First-principles data

Mn2CrCGe [I4/mcm, #140], (100) slab, 7.8-Å-thick slab / GGA-PBEsol / work function 3.84 eV